DFT results

GeSi2C2Sn (Imm2) by PET-MAD-S 1.6 (machine-learned potential) => formation energy from the elements 0.23 eV atom⁻¹
Sc2Ge2S5 (P-3m1) by SevenNet-0 (machine-learned potential) (remark: doubtful: it includes the strain energy of another functional's geometry) => formation energy from the elements -1.07 eV atom⁻¹
Zr5C2N3 (C2/m) by PBE => formation energy from the elements -1.47 eV atom⁻¹
Hf2NS (Pmm2) by LDA => formation energy from the elements -1.70 eV atom⁻¹
TaPI (P3m1) by PET-MAD-S 1.6 (machine-learned potential) (remark: doubtful: it includes the strain energy of another functional's geometry) => formation energy from the elements -0.37 eV atom⁻¹
CoTe (P63/mmc) by SevenNet-l3i5 (machine-learned potential) => formation energy from the elements -0.10 eV atom⁻¹ [measured: formation enthalpy = -38 kJ/mol (298 K)]
Fe6GaSn (P-6m2), ferromagnetic by PBEsol => formation energy from the elements -0.05 eV atom⁻¹
K2Ni2Sn2O7 (P-31m) by PBE+U => formation energy from the elements -1.68 eV atom⁻¹
TaSi (Cmmm) by PBEsol (remark: doubtful: it includes the strain energy of another functional's geometry) => formation energy from the elements -0.30 eV atom⁻¹
ordered Mg0.5Zn0.5O (R-3m) by SevenNet-0 (machine-learned potential) => formation energy from the elements -2.04 eV atom⁻¹
CuPbBi2 (P4/mmm) by PBEsol => formation energy from the elements 0.14 eV atom⁻¹
Hf2V (P-3m1) by PBE => formation energy from the elements 0.18 eV atom⁻¹
LuScO2I2 (P4mm) by SevenNet-l3i5+D3(BJ) (machine-learned potential) => formation energy from the elements -2.83 eV atom⁻¹
ordered GaAs0.75Sb0.25 (Amm2) by vdW-DF-C09 => formation energy from the elements -0.24 eV atom⁻¹
ordered Sn0.5Ge0.5 (P3m1) by WC => formation energy from the elements 0.08 eV atom⁻¹
Zn2YNbO6 (Cc) by TPSS (remark: doubtful: it includes the strain energy of another functional's geometry) => formation energy from the elements -2.35 eV atom⁻¹